Calculations on an H atom in an interstitial position near the boundary between monoclinic HfO<sub>2</sub>(001) and amorphous SiO<sub>2</sub> (0.5 Å from interface 1 in a-SiO<sub>2</sub>, bonded to 1 O for q = +1 and to 2 Hf for q = -1) with r2SCAN meta-GGA (remark: one site in one model; its depth differs with its charge; the same calculation in HSE06 missed its lab check) yield a height of the +1/-1 charge-state transition level above the valence band maximum of monoclinic HfO<sub>2</sub> of 3.47 eV.